r²SCAN+U predicts that Mg(VO)₄(PO₄)₄ (space group P1) has a formation energy of -2.49 eV/atom.
r2SCAN predicts that FeNi6Pt (space group P-6m2) has a formation energy of -0.06 eV/atom.
r2SCAN predicts that Fe₂CoNi₅ (space group Pbam) has a formation energy of -0.12 eV/atom.
r2SCAN gives EuHAsO₄ (space group P2/c) a formation energy of -1.96 eV/atom.